DFT results

Within r2SCAN+rVV10, FrTl5I6 (C2/m) is found to have an average Bader charge of Fr of 0.81 e, an average Bader charge of Tl of 0.59 e and an average Bader charge of I of -0.63 e.
Within r2SCAN+U+rVV10, Ce2NiF10·8H2O (P2_1/c) is found to have an O 2p electron count per atom (filled states) of 5.0, a band center ε_2p − E_VBM of occupied O states of -3.74 eV, a H 1s electron count per atom (filled states) of 0.3, a band center ε_1s − E_VBM of occupied H states of -6.72 eV, a F 2p electron count per atom (filled states) of 5.5 and a band center ε_2p − E_VBM of occupied F states of -3.08 eV.
Within r²SCAN, Sc2HfAg (P4/mmm) is found to have an average Bader charge of Sc of 1.28 e, an average Bader charge of Hf of -1.17 e and an average Bader charge of Ag of -1.38 e.
Within r²SCAN, Hf3Co2Ga3 (Cmcm) is found to have a magnetic moment per atom of 0.00 μB per atom.